Computed values

Crystal; Space group; Theory; Result
ZnGaAlTe4; I-4; HSE06; calculated bandgap energy 1.9 eV
Ni2Cr2O7 (nickel chromium oxide); C2/m; r2SCAN+U; cell volume per atom 11 A^3/atom
OsSBr9; R3; r2SCAN+rVV10; cell volume per atom 34 A^3/atom
Y2PtTe2 (yttrium platinum telluride); P-3m1; PBE; cell volume per atom 34 A^3/atom
Hf-Zr-Rh-Bi compound HfZr2Rh3Bi3; Imm2; HSE06; calculated lowest direct bandgap 1.46 eV
W3O4Cl8; P1; HSE06; calculated lowest direct bandgap 1.34 eV
TlAuSe; Pmma; r2SCAN+rVV10; "ρ_calc 9.77 g/cc; decomposition energy ΔE_d (compound minus competing phases) 14 meV atom⁻¹; cohesive energy of the solid 3.23 eV per atom"
Li2Fe4S7 (lithium iron sulfide); P1; r2SCAN; cell volume per atom 20 A^3/atom
ScMoGe (scandium molybdenum germanide); I4/mmm; r2SCAN; "ρ_calc 6.70 g/cc; cohesive energy of the solid 5.09 eV per atom; density of states at the Fermi energy 0.64 per eV per atom"
RhSbTe3; Pnma; PBE; formation enthalpy -0.3 eV per atom
WOCl3; P42/mnm; HSE06; calculated lowest direct bandgap 1.00 eV
HgTe; Pnma; r2SCAN+D4; net magnetic moment μ 0.0 Bohr magnetons per atom
KIF6; Pmn21; HSE06; calculated bandgap energy 6.0 eV
Sr3Ga2P4; C2/c; HSE06; cell volume per atom 25 A^3/atom
LiMn2SbO6; R3; HSE06; HSE06 band gap 2.44 eV
Hf2Au; I4/mmm; r2SCAN; "shear modulus of elasticity 65 GPa; modulus of elasticity 170 GPa"